crystal, case, functional, remark, result
Cl-terminated Si(100)-(2×1) (one Cl per dimer atom), "etch step (*O)2(*SiCl)SiCl + HCl(g) → (*O)(*SiCl)SiCl2 + *OH (HCl breaking the Si-O back bond; O inserted in two of its back bonds), simulation box with 1.18 nm² in-plane area", r2SCAN+rVV10, not checked against measurements, reactant adsorption energy (negative if bound) -0.17 eV; reaction energy from separated reactants to product 0.24 eV
amorphous SiO2 with a surface OH density of 4.1 nm⁻², "etch step (*O)3SiF + H2(g) → (*O)2SiHF + *OH (H2 breaking the Si-O back bond), at the silicon atom that originally has one 1.58 Å Si-F bond and 1.60, 1.61 and 1.63 Å Si-O bonds, losing the 1.63 Å bond, 1.45 nm² per cell", HSE06-D3(BJ)//r2SCAN+rVV10, "not checked against measurements; one patch of a glass that a learned potential made; one site of one small amorphous model; the reference surface relaxed to a lower form; the surface is metastable, as it has a lower form", reactant adsorption energy (negative if bound) -0.08 eV; reaction energy from separated reactants to product 0.03 eV
Si0.5Ge0.5(100)-2×1 capped with one Cl per dimer atom, "etch step (*Si)2GeCl2 + HCl(g) → (*Si)GeCl3 + *SiH (HCl breaking the Ge-Si back bond; once the site has reacted with 1 Cl2), 1.22 nm² cell, Ge site starting with 2.14 and 2.24 Å bonds to Cl and 2.37 and 2.46 Å bonds to Si", HSE06-D3(BJ)//r2SCAN+rVV10 with a CCSD(T) cluster correction, not checked against measurements; includes the strain of a crowded layer; one random arrangement of the alloy, adsorption energy before reaction (negative if bound) -0.18 eV; reaction energy from the separated reactants to the product -0.79 eV